Simulation summary

We ran PBEsol on r2SCAN+rVV10 geometries on a freestanding ZrO2 membrane with (101) faces and 5 cation layers, derived from the tetragonal P42/nmc polymorph (indexed on a 3.6 × 3.6 × 5.2 Å cell, with 3 NH3 taken up on each face per 45 Å² cell) (remark: not checked against measurements; it may have no barrier to the lower form; sensitive to the arrangement of H; only metastable) and found that its magnitude of the difference between its faces' vacuum levels is 0.00 eV.

When the Cu(111)-mediated dissociation SiH2N(C(CH3)(NCH(CH3)2))(CH(CH3)2)_ad → SiHN(C(CH3)(NCH(CH3)2))(CH(CH3)2)_ad + H_ad is calculated with harmonic transition-state theory on optB88-vdW//rev-vdW-DF2 (remark: the same calculation in rev-vdW-DF2 missed its lab check on barriers), the log10 of the forward rate constant in s⁻¹ (200 °C) is 7.5, the log10 of the forward rate constant in s⁻¹ (300 °C) is 8.5, the log10 of the forward rate constant in s⁻¹ (400 °C) is 9.2 and the log10 of the backward rate constant in s⁻¹ (300 °C, per site at unit coverages) is 11.2.

When a surface O atom (bonded to 3 Ga; 2.8 Å below the surface's top heavy atom) of InGaZnO4 (amorphous, bare surface) is calculated with PBEsol ΔSCF on r2SCAN+rVV10 geometries (remark: its lab check passed, but had no case like this; one small patch, and a learned potential made the glass), the core-level O 1s binding energy (from the vacuum level, calibrated to one measured line) is 536.08 eV and the core-level O 1s binding-energy shift (relative to the substrate's own line) is -0.01 eV.

We ran PBEsol on tetragonal (P42/nmc) Hf0.5Zr0.5O2 with Si on 12.5% of the cation sites (stress-free, one quasi-random Hf14Zr14Si4O64 cell) (remark: not checked against measurements; the tetragonal cell is distorted, and is tetragonal only on average; the cell is held, and may deform if free) and found that its mean optical permittivity is 5.09.

We ran r2SCAN on an O atom (bonded to 1 In and 2 Ga; 2.81 Å from the defect) at an O vacancy holding one H (charge +1; as H on metal; the missing O was bonded to 3 Ga; nearest metals Ga at 1.9 Å, Ga at 2.1 Å, Ga at 2.3 Å, In at 3.0 Å and Ga at 3.4 Å) in a-In-Ga-O (cation ratio In:Ga = 1:5) (remark: such values missed their lab check; a learned potential made the glass; the sign means little, as η is near 1) and found that its quadrupole coupling C_Q of ¹⁷O is -5.33 MHz and its field-gradient asymmetry η is 0.99.

We ran ωB97M-V//ωB97X-D3(BJ) on cleavage of the MoS–S bond in gas-phase MoS2 (remark: not checked against measurements) and found that its bond dissociation energy at 0 K is 4.49 eV.

We ran optB88-vdW//r2SCAN+rVV10 on methanesulfonic acid adsorbed on methylated amorphous SiO2 (a model of SiOCH), with 2.8 Si-CH3 and 1.4 OH per nm² (1.45 nm² cell) (remark: not checked against measurements; one patch of a glass that a learned potential made; the slab may have a lower form) and found that its molecular adsorption energy (negative if bound) is -1.10 eV.

We ran rev-vdW-DF2 on r2SCAN+rVV10 geometries on one H2 molecule in F-doped silicon oxide (SiOF) with 7 at.% F (amorphous Si36F8O68 model) (at one cell's bottleneck, in a ring of 8 Si and 8 O atoms, centred 1.83 Å from the nearest atom of the undisturbed glass, closest contact H to F 2.09 Å) (remark: not checked against measurements; the glass is a bond-switching model) and found that its barrier to permeation (highest point of the easiest path through the glass, relative to the free gas) is 0.40 eV and its barrier to diffusion (highest point of the easiest path through the glass, relative to the lowest site) is 0.53 eV.

We ran ωB97M-V//ωB97X-D3(BJ) on the gas-phase dissociation TeMeBr⁻ → TeBr + CH3⁻ (remark: not checked against measurements) and found that its dissociation energy at 0 K is 3.75 eV.

We ran r2SCAN+rVV10 on the reaction Si-C + HF → Si-F + H-C of one molecule with one Si-C bond in amorphous SiOCN with 11% H (modelled as Si40O40N18C10H14) (at one 1.88 Å bond picked as typical, with the attacked Si bonded to 2 O, 1 N and 1 C, and the leaving C to 2 H and 2 Si at angles of 106°, 106° and 129° to the bond, before the molecule comes) (remark: the glass is a bond-switching model) and found that its Bader charge of the attacked Si is 3.11 e and its Bader charge of the leaving C is -1.49 e.

When a Ge dangling bond back-bonded to three O atoms near the GeO2/Ge(001) interface (3.7 Å into the amorphous GeO2 from interface 2, total charge 0, reaction: Ge• + HCl → Ge-Cl + H) is calculated with RPBE (remark: one path at one site in one model; the released atom ends up bonded, not free; an end point may not be fully relaxed; more than one step, with one saddle converged; not checked against measurements), the energy of the transition state relative to the neutral dangling bond alone and HCl in the gas is 2.03 eV.

We ran PBE0-D3(BJ)//ωB97X-D3(BJ) on the gas-phase ion-pair formation e⁻ + GeHMe2 → GeHMe⁺ + CH3⁻ + e⁻ (remark: not checked against measurements) and found that its thermochemical threshold energy at 0 K is 10.53 eV.

When an O atom (in ClMoO2; bonded to Mo, and to Ga of the surface) of the adsorbed product of the step MoO2Cl2 → MoO2Cl* + Cl* on bare β-Ga2O3(010) (coverage 0.73 per nm²) is calculated with HSE06 ΔSCF on r2SCAN+rVV10 geometries (remark: not checked against measurements; the surface is metastable, as it has a lower form; the product may have lower forms), the core-level O 1s binding-energy shift (relative to O bonded to Mo in gaseous MoO2Cl2) is -1.42 eV.

When cleavage of the SnBr–I bond in gas-phase SnBrI is calculated with r2SCAN-D4//ωB97X-D3(BJ) (remark: not checked against measurements), the bond dissociation energy at 0 K is 2.73 eV.

When the reaction F* + RuO4 → RuO4F* (bound by one of its O in the place of that F) on amorphous Al2O3 with 7.2 F per nm² (1.11 nm² cell) is calculated with HSE06-D3(BJ)//r2SCAN+rVV10 (remark: not checked against measurements; one patch of a glass that a learned potential made; the slab has a lower form), the reaction energy (from the separated reactants to the adsorbed products) is -0.10 eV.

When a free-standing 1.21 nm diameter [110] nanowire of IrAl (Pm-3m) (36 atoms per repeat, as Al18Ir18) is calculated with RPBE on rescaled r2SCAN geometries (remark: functionals differ widely on its moments), the largest atomic magnetic moment is 0.21 μB, the lowest atomic magnetic moment (negative if opposed to the largest) is 0.00 μB and the net sum of the atomic magnetic moments (per 36-atom cell) is 0.83 μB.

When 2H-MoSe2 (P63/mmc) substitutionally doped with nitrogen to 6.7×10²⁰ cm⁻³ (2.08% of the selenium sites) (bulk layered crystal, periodic array of neutral dopants, at the undoped r2SCAN+rVV10 lattice, no spin-orbit coupling) is calculated with TASK on r2SCAN+rVV10 geometries (remark: not checked against measurements; its carriers are neither clearly free nor bound), the energy of the conduction valley at 0.25 of the way from K to H relative to the band edge (undoped host) is 0.033 eV, the change on doping in the energy of the conduction valley at 0.25 of the way from K to H relative to the band edge is -0.102 eV and the depth of the valence valley at K below the valence band edge (undoped host) is 0.329 eV.

When an O atom (bonded to 2 In and 1 Ga; 2.96 Å from the defect) at interstitial H (charge -1; as a hydroxyl; nearest metals In at 2.6 Å, Ga at 2.6 Å, In at 2.8 Å, In at 2.8 Å and In at 3.1 Å) in a-In-Ga-O (cation ratio In:Ga = 3:1) is calculated with HSE06 on r2SCAN geometries (remark: such values missed their lab check; a learned potential made the glass; it may ionize in a larger cell; metals trap two of the electrons, and in HSE06 such forms are almost never as stable as charge +1; includes a lasting rearrangement of the glass; the sign means little, as η is near 1), the quadrupole coupling C_Q of ¹⁷O is -3.86 MHz.

We ran rev-vdW-DF2 on Pt in place of one Mo atom 3.0 Å below the Mo(100) surface and found that its height of Pt above the clean surface's top atoms is -3.03 Å, its displacement of Pt from the lattice site is 0.01 Å, its distance from Pt to the nearest Mo is 2.76 Å, its Bader charge of Pt is -1.17 e and its largest displacement of a host atom is 0.22 Å.

When the gas-phase reaction GaH2(OiPr) → GaH + iPrOH is calculated with ωB97M-V//PBE0-D3(BJ) (remark: not checked against measurements), the activation enthalpy at 298 K (one step) is 235.2 kJ/mol, the Gibbs energy of activation at 298 K and 1 bar (one step) is 232 kJ/mol, the Gibbs energy of activation at 500 K and 1 bar (one step) is 231 kJ/mol and the Gibbs energy of activation at 700 K and 1 bar (one step) is 230 kJ/mol.

We ran binary-encounter-Bethe (BEB) theory on Hartree-Fock orbitals with an ωB97M-V threshold on gaseous Pt(acac)2 (name: bis(acetylacetonato)platinum) (remark: not checked against measurements; Hartree-Fock's electronic state may differ from DFT's) and found that its peak total electron-impact ionization cross section is 33.3 Å² and its electron energy at the peak of the ionization cross section is 83 eV.

We ran r2SCAN+rVV10//rev-vdW-DF2 on the surface step HI* + O* → OH* + I* over Co/Si-terminated CoSi(100) (remark: the same calculation in rev-vdW-DF2 missed its lab check; the energy of spin polarization is rev-vdW-DF2's; the slab's lower magnetic state isn't used) and found that its activation barrier from the separately adsorbed reactants is 0.28 eV.

When an O atom (neighbours Zn at 1.90 Å (which has 3 O), Ga at 1.93 Å (5 O), In at 2.16 Å (4 O); 2.15 Å from the defect) at an O vacancy (charge +2; the missing O was bonded to 1 In and 3 Zn; nearest metals In at 1.6 Å, Zn at 2.5 Å, Zn at 2.5 Å, Zn at 2.7 Å and Ga at 3.0 Å) in amorphous oxide with a metal composition of In:Ga:Zn = 1:1:4 (1 eV broadening, energy scale calibrated to ZnO's measured peak) is calculated with r2SCAN with half a core hole (remark: such values missed their lab check; a learned potential made the glass), the onset of the O K-edge absorption (where the cross-section reaches 0.25 Mb) is 531.18 eV, the centroid of the O K-edge absorption (over 528 to 548 eV) is 538.71 eV, the peak energy of the O K-edge absorption (1st of 5 peaks) is 533.3 eV, the peak energy of the O K-edge absorption (2nd of 5 peaks) is 535.8 eV, the peak energy of the O K-edge absorption (3rd of 5 peaks) is 538.4 eV and the peak energy of the O K-edge absorption (4th of 5 peaks) is 541.1 eV.

When the reaction N-H* + Si(OEt)4 → N-Si(OEt)3* + EtOH (first ligand exchange) on beta-Si3N4 (0001) surface, 6.0 NH2/nm² + 6.0 NH/nm² (1.50 nm² cell) is calculated with transition-state theory on rev-vdW-DF2//r2SCAN+rVV10 (remark: r2SCAN+rVV10 missed its lab check on barriers; a higher saddle may lie on the way), the log10 of the rate constant of crossing the barrier in s⁻¹ (from the adsorbed state, 100 °C) is -2.1, the log10 of the rate constant of crossing the barrier in s⁻¹ (from the adsorbed state, 200 °C) is 1.0, the log10 of the rate constant of crossing the barrier in s⁻¹ (from the adsorbed state, 300 °C) is 3.0 and the log10 of the rate constant of crossing the barrier in s⁻¹ (from the adsorbed state, 400 °C) is 4.4.

When the etch step (*Si)2(*SiH)SiH + HF(g) → (*Si)(*SiH)SiHF + *SiH (HF breaking the Si-Si back bond) on silicon (100)-(2×1) with a single hydrogen on each dimer atom (1.18 nm² cell) is calculated with r2SCAN+rVV10, the Si-F distance at the transition state (a bond that the reaction forms) is 2.06 Å, the Si-H distance at the transition state (a bond that the reaction forms) is 1.68 Å, the F-H distance at the transition state (a bond that the reaction breaks) is 1.36 Å, the Si-Si distance at the transition state (a bond that the reaction breaks) is 2.69 Å and the lower bound on the transition state's imaginary frequency is 792 cm-1.

When H2O/ZrN(100), clean surface (coverage 0.73 per nm², intact) is calculated with r2SCAN+rVV10 (remark: this method missed its lab check; the program warned about an electronic state), the adsorption energy (negative if bound) is -0.81 eV.

We ran ωB97M-V//ωB97X-D3(BJ) on the gas-phase dissociative ionization e⁻ + MoCl4(OMe) → MoCl3(OMe) + Cl⁺ + 2 e⁻ (remark: not checked against measurements) and found that its thermochemical threshold energy at 0 K is 15.22 eV.

We ran ωB97M-V//ωB97X-D3(BJ) on the gas-phase reaction HfCl4 + Si(NH2)(OSiH3)3 → Hf(NH2)Cl3 + SiCl(OSiH3)3 (second reactant: a molecular model of an amino group on oxide; surface modeled: silicon oxynitride) (remark: not checked against measurements; the saddle lies below the separated products; another of the model's groups binds in the highest saddle, which may lie too low) and found that its activation enthalpy at 298 K (from separated reactants, singlet path) is -7.3 kJ/mol.

We ran harmonic transition-state theory on optB88-vdW//rev-vdW-DF2 on the reaction Ru(CH2CHCH2)(CH2CCH2)(cod)* → Ru(CH2CHCH2)(cod)* + CH2CCH2* on Ru(0001) (cod: 1,5-cyclooctadiene) (remark: the same calculation in rev-vdW-DF2 missed its lab check on barriers; a bond is so stretched that an adsorbate may be little more than its pieces; the barrier may be far too high, as the path may not begin at the reactant's lowest pose) and found that its log10 of the forward rate constant in s⁻¹ (200 °C) is 8.9, its log10 of the forward rate constant in s⁻¹ (300 °C) is 9.6 and its log10 of the forward rate constant in s⁻¹ (400 °C) is 10.1.

We ran HSE06 on r2SCAN geometries on In-site-doped InAs (F-43m) with 5.6×10²⁰ Si atoms per cm³ (3.12% of that sublattice) (periodic array of neutral dopants, at the undoped r2SCAN+rVV10 lattice, no spin-orbit coupling) (remark: not checked against measurements) and found that its shift of the valence band edge on doping (aligned at the host's cores) is -0.058 eV, its spectral weight kept by the valence band edge is 97 %, its share of the valence band edge on Si is 0.3 %, its shift of the conduction band edge on doping (aligned at the host's cores) is -0.147 eV, its spectral weight kept by the conduction band edge is 95 % and its share of the conduction band edge on Si is 2.3 %.

We ran PBEsol on V_Pt-V_Si divacancy in diplatinum silicide (Pt2Si) (I4/mmm) (remark: the same calculation in r2SCAN missed its lab check on diffusion in compounds) and found that its effective formation energy (stoichiometric crystal at 300 °C) is 2.60 eV.

We ran r2SCAN + Boltzmann transport with electron-phonon scattering on C15 Ni2Hf (Fd-3m) (remark: this method missed its lab check) and found that its phonon-limited resistivity at 295 K is 57.1 μΩ cm and its electron mean free path at 295 K, as ρλ over the phonon-limited resistivity is 2.73 nm.